Computed values

RuIr2Si2 (space group #164) by r2SCAN -> average DOS within approximately ±0.2 eV of the Fermi level 0.508 states/eV per atom
TiIn (space group Pmma), (001) surface, 10.2 Å film by HSE06 -> average DOS within approximately ±0.2 eV of the Fermi level 0.872 states/eV per atom
BaYPd2Ga2(11-20) (space group #164), 9.0 Å thick layer by PBEsol -> average DOS within approximately ±0.2 eV of the Fermi level 0.779 states/eV per atom
Y4CTe2(001) (space group #12), 21.8 Å thick layer by LDA -> average DOS within approximately ±0.2 eV of the Fermi level 0.665 states/eV per atom
Si4C(11-20) (space group #166), 7.0 Å thick layer by PBEsol (remark: doubtful) -> average DOS within approximately ±0.2 eV of the Fermi level 0.376 states/eV per atom
BaAg2Al, film with its surfaces parallel to the (11-20) planes, thickness t ≈ 11 Å (ordered-cell indices), Au substitution at the outermost Ag sites by r2SCAN -> average DOS within approximately ±0.2 eV of the Fermi level 0.671 states/eV per atom
V2MnPd8, film with its surfaces parallel to the (100) planes, thickness t ≈ 13 Å (ordered-cell indices), Ni substitution at the outermost Pd sites by PBEsol (remark: doubtful: the cells may be in different spin or electronic states, so their differences needn't come from the stated change) -> average DOS within approximately ±0.2 eV of the Fermi level 0.953 states/eV per atom, DOS spin polarization near E_F -43.74 %
Ba2AgCu(010) (space group #11), 9.3 Å thick layer by r2SCAN+rVV10 -> average DOS within approximately ±0.2 eV of the Fermi level 0.768 states/eV per atom
CaY8(110) (space group #139), 7.5 Å thick layer by PBEsol -> average DOS within approximately ±0.2 eV of the Fermi level 2.501 states/eV per atom
kotulskite (PdTe) (space group #194), (11-20) surface plane, 10.4 Å thick layer by r2SCAN+rVV10 -> average DOS within approximately ±0.2 eV of the Fermi level 0.563 states/eV per atom
NbWMo2(100) (space group #71), 11.1 Å thick layer by optB88-vdW -> average DOS within approximately ±0.2 eV of the Fermi level 0.916 states/eV per atom
Ta4Nb5(100) (space group #139), 4.9 Å thick layer by HSE06 (remark: doubtful) -> average DOS within approximately ±0.2 eV of the Fermi level 0.523 states/eV per atom
FeCo7(11-20) (space group #187), 3.7 Å thick layer by LDA (remark: doubtful: the cells may differ in a second way, such as a distortion that only some of them made, so their differences needn't come from the stated change) -> average DOS within approximately ±0.2 eV of the Fermi level 1.540 states/eV per atom
Zr2TiCu, (110) film, about 11 Å thick by r2SCAN-L -> average DOS within approximately ±0.2 eV of the Fermi level 1.275 states/eV per atom
CuAl5(110) (space group #47), 11.2 Å thick layer by mBEEF (remark: doubtful) -> average DOS within approximately ±0.2 eV of the Fermi level 0.387 states/eV per atom
Ta3MnRu2 (space group #123) by PBEsol -> average DOS within approximately ±0.2 eV of the Fermi level 0.835 states/eV per atom, shear modulus (VRH average) 92.77 GPa, isotropic Young's modulus in the Voigt–Reuss–Hill (VRH) scheme 249.2 GPa, stiffness matrix element C11 439.6 GPa, stiffness matrix element C12 169.1 GPa, stiffness matrix element C13 202.3 GPa
Hf2GaC(11-20) (space group #166), 8.1 Å thick layer by rev-vdW-DF2 -> average DOS within approximately ±0.2 eV of the Fermi level 0.573 states/eV per atom
ScAu8Ag2(100) (space group #12), 21.4 Å thick layer by r2SCAN+D3(BJ) -> average DOS within approximately ±0.2 eV of the Fermi level 0.267 states/eV per atom
Co3Cu(110) (space group #123), 7.0 Å thick layer by PBEsol -> average DOS within approximately ±0.2 eV of the Fermi level 1.163 states/eV per atom, DOS spin polarization near E_F -73.06 %, largest atomic spin magnetic moment 1.835 Bohr magnetons
IrNi4, film with its surfaces parallel to the (100) planes, ~8 Å thick ({310} of the parent cubic lattice) by vdW-DF-cx -> average DOS within approximately ±0.2 eV of the Fermi level 1.721 states/eV per atom, DOS spin polarization near E_F -22.79 %, largest atomic spin magnetic moment 0.700 Bohr magnetons
Ni8SnAs2(100) (space group #2), 4.1 Å thick layer by LDA -> average DOS within approximately ±0.2 eV of the Fermi level 0.901 states/eV per atom
ZrTiAg, film with its surfaces parallel to the (101) planes, around 10 angstroms thick, outermost silver swapped out for zinc by PBEsol -> average DOS within approximately ±0.2 eV of the Fermi level 1.173 states/eV per atom, DOS spin polarization near E_F 4.50 %, largest atomic spin magnetic moment 0.557 Bohr magnetons
MgGa5(110) (space group #12), 3.7 Å thick layer by BEEF-vdW -> average DOS within approximately ±0.2 eV of the Fermi level 0.497 states/eV per atom
Au2In3 (space group #194) by WC -> average DOS within approximately ±0.2 eV of the Fermi level 0.365 states/eV per atom